Q: What does r2SCAN give for Hg3Ni [P-3m1]?
A: The volume is 21.6 Å³/atom.